formula & space group & case & functional & remark & ionization potential [eV] & experiment \\
\hline
InBN2(110) & #122 & d_slab = 6.3 Å & HSEsol & - & 5.4 & - \\
K2PdF3Br(010) & #38 & d_slab = 19.8 Å & HSE06 & - & 5.7 & - \\
Pb2GeBr6 & #162 & atomically thin sheet, 4-layer stack & SG4 & - & 6.1 & - \\
HfPt2S6 & #148 & atomically thin sheet, 2-layer stack & r2SCAN+D3(BJ)-ATM & - & 6.4 & - \\
Ti2GeO6(001) & #136 & d_slab = 8.8 Å & PBEsol & - & 6.5 & - \\
CuAsO2 & P-1 & sheet, 3 layers & MS1 & - & 4.5 & - \\
ordered Cd0.25Zn0.75S(11-20) & #160 & d_slab = 5.8 Å & HISS & - & 7.1 & - \\
Cd3O2S & Cc & (010) surface, 5.7 Å film & AM05 & - & 5.7 & - \\
ordered Cd0.8Hg0.2Se(11-20) & #160 & d_slab = 8.6 Å & PBEsol & - & 5.6 & - \\
MgTi3O6 & - & (11-20)-oriented film, thickness t ≈ 8 Å (ordered-cell indices), C substitution at the outermost O sites & HISS & - & 5.5 & - \\
CaMg2S3(010) & #71 & d_slab = 5.4 Å & HISS & - & 6.3 & - \\
ordered Si0.5Ge0.5(010) & #58 & 11.8 Å thick hydrogen-passivated film & HSE06 & - & 4.9 & - \\
corundum-type gallia(11-20) & - & d_slab = 7.5 Å & LDA & - & 7.5 & - \\
MgZrN2 & - & (001) film, about 11 Å thick ({11-20} on the underlying hexagonal axes), with Ca for the outermost Mg & PBEsol & - & 3.1 & - \\
NaCd4As3(11-20) & #166 & d_slab = 4.4 Å & PBEsol & - & 4.5 & - \\
B1 silver monochloride(001) & - & d_slab = 8.2 Å & PBEsol & - & 5.4 & AgCl (Fm-3m): ionisation energy = 6 eV (photoemission threshold) \\
Ge2Si2C & Cm & (010) surface, 3.6 Å film & r2SCAN & - & 5.0 & - \\
Pb4SnS5 & R-3m & (11-20) surface, 6.2 Å film & r2SCAN & - & 4.3 & - \\
SnTiO3 & P21/m & (010) surface, 7.5 Å film & PBEsol+U & - & 5.8 & - \\
YMoN3(110) & #11 & d_slab = 11.9 Å & r2SCAN & - & 5.6 & - \\
PdN2O6 & #14 & atomically thin sheet, layer count 1 & r2SCAN+rVV10 & - & 7.3 & - \\
BaMnP2Se8(10-10) & #147 & d_slab = 10.5 Å & r2SCAN & - & 5.9 & - \\
BeZnS2 & - & (010)-oriented film, thickness ≈ 7 Å, indexed as {110} in the underlying cubic cell, Te substituted for the outermost S & PBEsol & - & 5.2 & - \\
MgSc2MnO6 & R-3 & (11-20) surface, 7.9 Å film & HSEsol & - & 7.0 & - \\
Sr2AlGeAs(100) & #11 & d_slab = 14.6 Å & r2SCAN & - & 3.1 & - \\
Cd3Hg2S5 & Imm2 & (100) surface, 8.3 Å film & HSE06 & - & 6.4 & - \\
Ge9C(100) & #44 & d_slab = 3.8 Å & WC & - & 4.9 & - \\
MgBrAt & C2/m & sheet, 2 layers & r2SCAN+D4+SOC & - & 5.4 & - \\
GaAl2As3(110) & #36 & d_slab = 12.0 Å & HLE17 & - & 6.6 & - \\
RhAsS(010) & #29 & d_slab = 5.8 Å & r2SCAN & - & 5.1 & - \\
MgPb3SnS5 & R3m & (11-20) surface, 8.1 Å film & r2SCAN & doubtful: the cells may differ in a second way, such as a distortion that only some of them made, so their differences needn't come from the stated change & 4.8 & - \\
Rb3Li2I5 & Immm & (010) surface, 12.2 Å film & HSE06 & - & 6.0 & - \\